First-principles data

SnGe (space group P63mc) was studied in PBEsol, where its aggregate shear-wave velocity VS equals 2.309 km/s and its Debye temperature ΘD from the average sound velocity equals 249.5 K.
Ti2ZrSr3O9 (space group P-3m1) (sheared by +1.5% between the [11-20] and [0001] axes) was studied in PBEsol, where its computed minimum vertical band gap equals 2.424 eV.